Computed values

* HfZrS₂Se₂ in P2₁/m, two-dimensional crystal, N = 4 layers: HSE06+D3 IP 6.4 eV
* t-HfO₂(101) surface, 8.8 Å thick film: DFT-LDA IP 7.0 eV
* B₂S₂O₉ in C2, two-dimensional crystal, 1 monolayer: rVV10 IP 9.5 eV
* CsPbAs(010) surface in R3m, 6.5 Å thick film: HSE IP 3.2 eV
* Rb₂AgBiCl₆(100) surface in I4/m, 11.0 Å thick film: r²SCAN IP 6.0 eV
* CdPbO3 in R-3, (0001) surface, 10.0 Å film: DFT-LDA IP 6.5 eV
* Mg₂ZnO₃(100) surface in P4/nmm, 9.0 Å thick film: MS1 IP 4.5 eV
* InClBr₂ in C2, two-dimensional crystal, N = 2 layers: DFT-LDA IP 7.6 eV